Computed values

[r2SCAN+U] CsFe2P5O16 (Pc): mean Bader charge (Cs) = 0.94 e, mean Bader charge (Fe) = 2.08 e, mean Bader charge (P) = 3.88 e, mean Bader charge (O) = -1.53 e
[r²SCAN] V4SnC2P (P-6m2): mean Bader charge (V) = 1.31 e, mean Bader charge (Sn) = -0.58 e, mean Bader charge (C) = -1.78 e, mean Bader charge (P) = -1.09 e
[r2SCAN+U] copper magnesium oxide (CuMg31O32) (P4/mmm): mean Bader charge (Cu) = 1.18 e, mean Bader charge (Mg) = 1.74 e, mean Bader charge (O) = -1.73 e
[r²SCAN] iron nickel germanide (Fe3Ni12Ge) (P4/mmm): mean Bader charge (Fe) = 0.53 e, mean Bader charge (Ni) = -0.15 e, mean Bader charge (Ge) = 0.17 e
[r²SCAN] Tl2P2S6 (Immm): mean Bader charge (Tl) = 0.69 e, mean Bader charge (P) = 1.74 e, mean Bader charge (S) = -0.81 e
[r²SCAN] lithium plutonium selenide (Li5PuSe4) (Immm): mean Bader charge (Li) = 0.89 e, mean Bader charge (Pu) = 1.70 e, mean Bader charge (Se) = -1.53 e
[r²SCAN] Ca4MgSi2N6 (Fddd): mean Bader charge (Ca) = 1.50 e, mean Bader charge (Mg) = 1.68 e, mean Bader charge (Si) = 3.10 e, mean Bader charge (N) = -2.31 e
[r2SCAN+rVV10] cerium yttrium selenide (CeYSe3) (Cmcm): mean Bader charge (Ce) = 1.83 e, mean Bader charge (Y) = 1.95 e, mean Bader charge (Se) = -1.26 e
[r²SCAN] Ag7Zn5 (C2/m): mean Bader charge (Ag) = -0.16 e, mean Bader charge (Zn) = 0.22 e
[r2SCAN+rVV10] C4H6CdClN2O4P (P-1): mean Bader charge (Cd) = 1.32 e, mean Bader charge (C) = 0.42 e, mean Bader charge (P) = 3.70 e, mean Bader charge (O) = -1.44 e, mean Bader charge (N) = -1.30 e, mean Bader charge (H) = 0.39 e
[r²SCAN] Sc-Hf-Co-Cu compound ScHfCoCu (F-43m): mean Bader charge (Sc) = 1.49 e, mean Bader charge (Hf) = 1.28 e, mean Bader charge (Co) = -1.47 e, mean Bader charge (Cu) = -1.29 e
[r²SCAN] barium calcium magnesium fluoride (BaCaMgF6) (P-31c): mean Bader charge (Ba) = 1.76 e, mean Bader charge (Ca) = 1.67 e, mean Bader charge (Mg) = 1.79 e, mean Bader charge (F) = -0.87 e
[r²SCAN] lanthanum copper germanide (LaCuGe3) (Cmmm): mean Bader charge (La) = 1.47 e, mean Bader charge (Cu) = -0.23 e, mean Bader charge (Ge) = -0.41 e
[r²SCAN] HfPS (Immm): mean Bader charge (Hf) = 2.03 e, mean Bader charge (P) = -0.91 e, mean Bader charge (S) = -1.12 e
[r2SCAN+rVV10] rubidium palladium arsenide (Rb5PdAs2) (P63/mmc): mean Bader charge (Rb) = 0.69 e, mean Bader charge (Pd) = -0.68 e, mean Bader charge (As) = -1.39 e
[r2SCAN+rVV10] HfNb2Te4Se2 (P3m1): mean Bader charge (Hf) = 1.99 e, mean Bader charge (Nb) = 1.21 e, mean Bader charge (Te) = -0.60 e, mean Bader charge (Se) = -1.02 e
[r²SCAN] Ti4Nb2Ge3N3 (C2/c): mean Bader charge (Ti) = 1.52 e, mean Bader charge (Nb) = 1.26 e, mean Bader charge (Ge) = -1.02 e, mean Bader charge (N) = -1.84 e
[r²SCAN] calcium gold germanide (Ca2Au6Ge) (P-3m1): mean Bader charge (Ca) = 1.48 e, mean Bader charge (Au) = -0.56 e, mean Bader charge (Ge) = 0.41 e
[r²SCAN] Sc4Nb2Si3C3 (C2/c): mean Bader charge (Sc) = 1.63 e, mean Bader charge (Nb) = 1.43 e, mean Bader charge (Si) = -1.10 e, mean Bader charge (C) = -2.03 e
[r²SCAN] anatase-type SnO2 (I41/amd): mean Bader charge (Sn) = 2.62 e, mean Bader charge (O) = -1.31 e
[r²SCAN] Mo-Cu-Al compound Mo2CuAl5 (P4/mmm): mean Bader charge (Mo) = -2.15 e, mean Bader charge (Cu) = -0.68 e, mean Bader charge (Al) = 1.00 e
[r2SCAN+rVV10] C17H10F5FeNO (P21): mean Bader charge (N) = -1.30 e, mean Bader charge (H) = 0.14 e, mean Bader charge (Fe) = 0.83 e, mean Bader charge (C) = 0.21 e, mean Bader charge (O) = -1.21 e, mean Bader charge (F) = -0.67 e
[r²SCAN] FeNiRhCu (F-43m): mean Bader charge (Fe) = 0.61 e, mean Bader charge (Ni) = -0.08 e, mean Bader charge (Rh) = -0.59 e, mean Bader charge (Cu) = 0.06 e
[r2SCAN+rVV10] C11H11N3O2 (P-1): mean Bader charge (C) = 0.22 e, mean Bader charge (H) = 0.08 e, mean Bader charge (O) = -0.53 e, mean Bader charge (N) = -0.76 e